Computed values

anatase-phase TiO2/HfO2 superlattice with (100) interfaces, 3 and 1 cation planes in turn, stress-free, space group P21/m, the ideal anatase cell's axes | r2SCAN+rVV10 (remark: not checked against measurements) | lattice constant a: 3.810 angstrom | lattice parameter b: 3.842 angstrom | lattice constant c: 9.827 angstrom | V/Z: 35.96 Å3 | maximum absolute deviation of the lattice angles α, β, γ from 90°: 0.5 °
niobium diboride in P6/mmm, #191, point defect Rh_B | PBEsol on r2SCAN geometries (remark: not checked against measurements) | dissolution energy of Rh with elemental bulk Rh and B as reference states: 1.88 eV
SiCl4 adsorbed on silicon-terminated RhSi(011) with the MnP structure (lattice axes b < a < c) and a precoverage of 12.6 Si per nm², 1.58 nm² cell | rev-vdW-DF2 (remark: the search may have missed a lower arrangement of the layer) | longest chlorine-silicon bond length in the adsorbate: 2.04 angstrom
a shorted capacitor of polar (Pca21) Hf0.5Zr0.5O2 (001) between Mo(110) electrodes, 8 cation planes thick, ordered alloy, bcc Mo strained to fit the film, abrupt single-domain model, polarization counted from cubic fluorite, polarized from bottom to top, with one added H atom between cation planes 7 and 8 from the bottom, one per 79 Å², neutral cell | RPBE on r2SCAN+rVV10 geometries (remark: not checked against measurements) | hydrogen insertion energy referenced to H2 at 0 K, uncorrected: 0.27 eV
initially clean TiN(100) surface with H added to a coverage of 11.2 × 10¹⁴ cm⁻², recoil ejection of TiH from the surface, kick along the outward normal to the group TiH as a whole, which has 4 Ti-N and 1 Ti-H bonds to the surface and whose Ti lies 2.67 Å below the highest atom, 0.71 nm² cell at 0 K, one trajectory after a recoil of 8.857 eV | r2SCAN molecular dynamics | magnetic moment summed over the atomic spheres of the TiH at 8.8 fs: 0.00 μ_B | magnetic moment summed over the atomic spheres of the TiH at 19.24 fs: 1.06 μ_B | magnetic moment summed over the atomic spheres of the TiH at 29.63 fs: 1.47 μ_B | magnetic moment summed over the atomic spheres of the TiH at 43.13 fs: 1.81 μ_B | magnetic moment summed over the atomic spheres of the TiH at 59.63 fs: 2.00 μ_B | magnetic moment summed over the atomic spheres of the TiH at 80.63 fs: 2.05 μ_B
monoclinic hafnium dioxide in P21/c, #14, Li_i-In_Hf associate, charge -1, spin 1/2, about C1 symmetry, nucleus: Hf with 7 O at 2.04 to 2.24 Å, 3.31 Å from the atom with the most spin | DD-PBE0 on HSE06 geometries (remark: this charge is never the stable one) | local spin population from Voronoi analysis: 0.033 electrons
gaseous nBuOH, name: 1-butanol | binary-encounter-Bethe (BEB) theory on G0W0 levels//ωB97X-D3(BJ) (remark: not checked against measurements) | Maxwellian electron-impact ionization rate coefficient at T_e = 2 eV: 1.9e-16 m³/s | Maxwellian electron-impact ionization rate coefficient at T_e = 3 eV: 1.9e-15 m³/s | Maxwellian electron-impact ionization rate coefficient at T_e = 5 eV: 1.5e-14 m³/s | Maxwellian electron-impact ionization rate coefficient at T_e = 10 eV: 8.7e-14 m³/s
In2O3 (Ia-3) with S on 1.04% of the O sites (4.8×10²⁰ cm⁻³), periodic array of neutral dopants, at the undoped r2SCAN lattice, no spin-orbit coupling | TASK on r2SCAN geometries (remark: not checked against measurements) | number of delocalized host-band carriers per dopant atom: 0.00
α-cristobalite SiO2(101) slab bearing 4.9 single silanols (≡Si-OH) per square nanometer of surface, band of the Si-O stretch of OH bonded to Hf and Si (one mode per cell) at the reacting site before the step O-HfCl3* + H2O → O-HfCl2(OH)* + HCl (earlier: HfCl4 binds at O-H and loses Cl as HCl), 1.6 nm² cell | rev-vdW-DF2 (remark: such values missed their lab check in r2SCAN+rVV10; less sure, as it couples to atoms that were held) | harmonic frequency ω: 799 1/cm
substrate-free Hf0.5Zr0.5O2 film with a thickness of 8 cation layers, cut parallel to the (101) plane of the polar Pca21 crystal, polar axis c, Hf and Zr in alternate planes, at +1.5% biaxial strain, with 1 × (OH⁻ added on the positive face and H⁺ added on the negative face) per 38 Å² cell | r2SCAN on r2SCAN+rVV10 geometries (remark: not checked against measurements; sensitive to the arrangement of H) | vacuum level step across the film (positive-polarization side minus negative-polarization side): 1.53 eV
fluorinated wz-ZnO(10-10) (11.9 F/nm²) with adsorbed H2, coverage 0.75 per nm², intact | r2SCAN+rVV10 (remark: not checked against measurements; the surface is metastable, as it has a lower form) | energy of adsorption, negative when adsorption is favorable: -0.09 eV
bare Si(100), with buckled dimers (p(2×2)), Si atom (bonded to 2 H and 2 N) of intact adsorbed SiH2(NHtBu)2, coverage 0.42 per nm² | HSE06 ΔSCF on r2SCAN+rVV10 geometries (remark: not checked against measurements; at best metastable, as a reacted form is lower) | core-level Si 2p3/2 binding-energy shift (relative to Si bonded to 2 H and 2 N in gaseous SiH2(NHtBu)2): 0.20 eV